First-principles data

* short-circuited TiN(111)/Hf0.5Zr0.5O2(001)/TiN(111) capacitor with a polar Pca2_1 film and Ti-terminated electrodes, 8 cation planes thick, ordered alloy, rock-salt TiN strained to fit the film, abrupt single-domain model, polarization counted from cubic fluorite, with 1/2 O removed and 1/2 N added for each outermost cation at its top interface, polarized toward the top interface, planes counted from the interface that the polarization points away from: r2SCAN+rVV10 (remark: not checked against measurements; the film became distorted at an interface) PDOS of cation plane 7 at the Fermi level 0.025 per eV per cation, PDOS of cation plane 8 at the Fermi level 0.17 per eV per cation
* polar o-phase (Pca21) Hf0.5Zr0.5O2(001) with HfN(110) top and bottom contacts shorted together, 8 cation planes, ordered alloy model, HfN in the rock-salt structure strained to fit the film, abrupt interfaces with a single polar domain, P counted from cubic fluorite, plane numbering from the interface the polarization is directed away from: r2SCAN+rVV10 (remark: not checked against measurements; the electrode is strained by up to 5.1%) PDOS of cation plane 7 at the Fermi level 0.072 per eV per cation, PDOS of cation plane 8 at the Fermi level 0.21 per eV per cation
* short-circuited CoSi2(111)/wz-Zn0.67Mg0.33O(0001)/CoSi2(111) heterostructure with each electrode terminated by its Si plane, 8 cation planes thick, ordered alloy with zigzag chains of the rarer cation, fluorite-type CoSi2 strained to fit the film, single domain, planes counted from the interface that the polarization points away from: r2SCAN+rVV10 (remark: not checked against measurements; an electrode reconstructed; an interface reacted) PDOS of cation plane 7 at the Fermi level 0.00071 per eV per cation, PDOS of cation plane 8 at the Fermi level 0.0067 per eV per cation
* Pt(001)/P4mm-BaTiO3(001)/Pt(001) junction in short circuit, 17 cation layers with TiO2 termination, fcc Pt coherently strained to the film in-plane, ideal abrupt interfaces, single domain, full Al substitution of the outermost cation plane at the top interface, polarization pointing to the top interface, plane 1 at the bottom interface: r2SCAN+rVV10 (remark: not checked against measurements) PDOS of cation plane 7 at the Fermi level 0.00072 per eV per cation, PDOS of cation plane 8 at the Fermi level 2.8e-05 per eV per cation, PDOS of cation plane 9 at the Fermi level 0.0034 per eV per cation, PDOS of cation plane 10 at the Fermi level 0.00015 per eV per cation, PDOS of cation plane 11 at the Fermi level 0.019 per eV per cation, PDOS of cation plane 12 at the Fermi level 0.00057 per eV per cation
* short-circuited TiC(111)/wz-Zn0.67Mg0.33O(0001)/TiC(111) heterostructure with each electrode terminated by its C plane, N = 8 cation planes, ordered alloy, minority cation in zigzag chains, rock-salt TiC strained to the film, single domain, planes counted from the interface the polarization is directed away from: r2SCAN+rVV10 (remark: not checked against measurements; the electrode is strained by up to 6.1%; an electrode reconstructed; an interface reacted) PDOS of cation plane 7 at the Fermi level 0.0044 per eV per cation, PDOS of cation plane 8 at the Fermi level 0.0080 per eV per cation
* a shorted capacitor of polar (Pca21) Hf0.5Zr0.5O2 (001) between V(111) electrodes, 8 cation planes thick, ordered alloy, bcc V strained to fit the film, abrupt single-domain model, polarization counted from cubic fluorite, planes counted from the interface that the polarization points away from: r2SCAN+rVV10 (remark: not checked against measurements; an electrode reconstructed) PDOS of cation plane 7 at the Fermi level 0.024 per eV per cation, PDOS of cation plane 8 at the Fermi level 0.24 per eV per cation
* Al(001)/P4mm-PbZr0.5Ti0.5O3(001)/Al(001) junction in short circuit, 16 cation planes thick, ending in (Zr,Ti)O2 below and PbO above, ordered alloy, fcc Al strained to fit the film, abrupt single-domain model, polarized away from the top interface, planes counted from the interface that the polarization points away from: r2SCAN+rVV10 (remark: not checked against measurements) PDOS of cation plane 7 at the Fermi level 5.6e-07 per eV per cation, PDOS of cation plane 8 at the Fermi level 4.1e-07 per eV per cation, PDOS of cation plane 9 at the Fermi level 1.6e-07 per eV per cation, PDOS of cation plane 10 at the Fermi level 3.4e-06 per eV per cation, PDOS of cation plane 11 at the Fermi level 4.6e-06 per eV per cation, PDOS of cation plane 12 at the Fermi level 6.2e-05 per eV per cation
* Cr/o-Hf0.5Zr0.5O2/Cr stack in short circuit ((001)-oriented Pca2_1 film, (110)-oriented metal), 8 cation planes thick, ordered alloy, bcc Cr strained to fit the film, abrupt single-domain model, polarization counted from cubic fluorite, planes counted from the interface that the polarization points away from: r2SCAN+rVV10 (remark: not checked against measurements; the electrode is strained by up to 5.4%) PDOS of cation plane 7 at the Fermi level 0.0078 per eV per cation, PDOS of cation plane 8 at the Fermi level 0.17 per eV per cation
* a shorted capacitor of polar (Pca21) Hf0.5Zr0.5O2 (001) between Si-ended CoSi2(001) electrodes, 8 cation planes thick, ordered alloy, fluorite-type CoSi2 strained to fit the film, abrupt single-domain model, polarization counted from cubic fluorite, with 1/2 O added and 1/2 H added for each outermost cation at its top interface, polarized away from the top interface, planes counted from the interface that the polarization points away from: r2SCAN+rVV10 (remark: not checked against measurements; the electrode is strained by up to 5.1%; an electrode reconstructed) PDOS of cation plane 7 at the Fermi level 0.0068 per eV per cation, PDOS of cation plane 8 at the Fermi level 0.19 per eV per cation
* a shorted capacitor of polar (Pca21) ZrO2 (001) between Zr-ended ZrB2(0001) electrodes, 8 cation planes thick, AlB2-type ZrB2 strained to fit the film, abrupt single-domain model, polarization counted from cubic fluorite, planes counted from the interface that the polarization points away from: r2SCAN+rVV10 (remark: not checked against measurements; the film became distorted at an interface) PDOS of cation plane 7 at the Fermi level 0.035 per eV per cation, PDOS of cation plane 8 at the Fermi level 0.16 per eV per cation
* short-circuited NbN(111)/wz-Al0.86B0.14N(0001)/NbN(111) heterostructure with each electrode terminated by its Nb plane, N = 8 cation planes, ordered alloy, minority cation in zigzag chains, rock-salt NbN strained to the film, single domain, planes counted from the interface the polarization is directed away from: r2SCAN+rVV10 (remark: not checked against measurements; an electrode reconstructed; an interface reacted) PDOS of cation plane 7 at the Fermi level 0.0023 per eV per cation, PDOS of cation plane 8 at the Fermi level 0.020 per eV per cation
* wurtzite-phase AlN(0001) layer between two platinum (111) contacts held at the same potential, 8 cation planes thick, fcc Pt strained to fit the film, abrupt single-domain model, with 2/3 N added for each outermost cation at its top interface, polarized away from the top interface, planes counted from the interface that the polarization points away from: r2SCAN+rVV10 (remark: not checked against measurements; an electrode reconstructed) PDOS of cation plane 7 at the Fermi level 0.0035 per eV per cation, PDOS of cation plane 8 at the Fermi level 0.0081 per eV per cation
* short-circuited TiN(111)/wz-Al0.67Sc0.33N(0001)/TiN(111) heterostructure with each electrode terminated by its Ti plane, 8 cation planes thick, ordered alloy with zigzag chains of the rarer cation, rock-salt TiN strained to fit the film, abrupt single-domain model, polarized from bottom to top, with one added H atom in the top electrode, one per 55 Å², neutral cell, planes counted from the interface that the polarization points away from: r2SCAN+rVV10 (remark: not checked against measurements; the electrode is strained by up to 5.6%) PDOS of cation plane 7 at the Fermi level 0.0062 per eV per cation, PDOS of cation plane 8 at the Fermi level 0.025 per eV per cation
* a shorted capacitor of polar (Pca21) HfO2 (001) between Ru(0001) electrodes, 8 cation planes thick, hcp Ru strained to fit the film, abrupt single-domain model, polarization counted from cubic fluorite, polarized from bottom to top, with one O moved from the film's outermost layer into the electrode at the top interface, one per 79 Å², neutral cell, planes counted from the interface that the polarization points away from: r2SCAN+rVV10 (remark: not checked against measurements; the electrode is strained by up to 6.4%) PDOS of cation plane 7 at the Fermi level 0.0069 per eV per cation, PDOS of cation plane 8 at the Fermi level 0.14 per eV per cation